Hf3Se5Te (space group R3, no. 146) was studied in PET-OMat-S+D3(BJ) (machine-learned potential), where its bulk modulus B0 equals 33 GPa.
Within MACE-MPA-0 (machine-learned potential), Ta4W4CuRu (space group Cmmm, no. 65) is found to have a bulk modulus B0 of 263 GPa.
KNaAu2Se2 (space group Amm2, no. 38) was studied in HSE06, where its bulk modulus B0 equals 10 GPa.
Ta2HfVN4 (space group P4mm, no. 99) was studied in MACE-MPA-0 (machine-learned potential), where its bulk modulus B0 equals 311 GPa.